Calculated properties

1. Cl4Ga3O4Tl (Fmm2): SCAN+rVV10 (remark: doubtful: the cell and its end members may not have kept one structure) mixing energy relative to TlOCl and GaOCl in the Pmmn structure 35.28 meV atom⁻¹
2. Be3ZnS2Se2 (R3m), -4.5% biaxial strain in the (0001) plane: PBEsol V/N 15.6 A^3/atom